Simulation summary

Task: estimate the hybrid DFT (HSE06) result for NbZn₂Si (space group P4/mmm, tetragonal).
Answer: N(E) within ~0.2 eV of EF 0.450 states/eV per atom and average vF 6.010 10⁵ m/s

Q: What does DFT-PBEsol give for NbC (space group Cmcm, orthorhombic) (on the lattice of NbB)?
A: The N(E) within ~0.2 eV of EF is 0.559 states/eV per atom and the average vF is 5.720 10⁵ m/s.

Task: estimate the vdW-DF2 result for MoSi₂ (space group Cmcm, orthorhombic).
Answer: N(E) within ~0.2 eV of EF 0.424 states/eV per atom

Q: What does r2SCAN-L give for Sc₆O (space group P3̄1m, trigonal) (-4.5% uniaxial strain along [0001], other dimensions held)?
A: The N(E) within ~0.2 eV of EF is 1.373 states/eV per atom, the E_strained − E_unstrained is 20.94 meV per atom and the σ (uniaxial, tension positive) is -6.779 GPa.

Q: What does vdW-DF3-opt1 give for ReSeTe (space group Pm, monoclinic)?
A: The N(E) within ~0.2 eV of EF is 0.288 states/eV per atom.

Task: estimate the DFT (r2SCAN) result for YNi3Au2 (space group P6/mmm).
Answer: N(E) within ~0.2 eV of EF 0.871 states/eV per atom

Task: estimate the rVV10+SOC result for CeHI₂ (space group P6₃/mmc, hexagonal).
Answer: N(E) within ~0.2 eV of EF 1.563 states/eV per atom, largest on-site spin moment 0.929 μ_B and magnitude of the largest atomic orbital magnetic moment 0.738 μ_B

Q: What does DFT (r2SCAN) give for Mn₂N (space group P6₃/mmc, hexagonal)?
A: The N(E) within ~0.2 eV of EF is 0.827 states/eV per atom.

Q: What does DFT (LDA) give for Cu₃SbS₄ (space group P4̄3m, cubic) (-1.2% uniaxial strain along [111])?
A: The N(E) within ~0.2 eV of EF is 0.270 states/eV per atom.

Task: estimate the LAK result for TiCu₂Si (space group F4̄3m, cubic).
Answer: N(E) within ~0.2 eV of EF 0.547 states/eV per atom and average vF 3.483 10⁵ m/s

Task: estimate the r2SCAN+rVV10+SOC result for TiNbGe₂Si₂ (space group C2, monoclinic).
Answer: N(E) within ~0.2 eV of EF 0.277 states/eV per atom

Q: What does DFT-PBEsol give for Ta2AlCo5 (space group C222) (+2.4% uniaxial strain along [100], other dimensions held)?
A: The N(E) within ~0.2 eV of EF is 0.932 states/eV per atom, the spin polarization ratio near the Fermi energy is -33.67 %, the largest on-site spin moment is 0.898 μ_B, the E_strained − E_unstrained is 8.097 meV per atom and the σ (uniaxial, tension positive) is 8.435 GPa.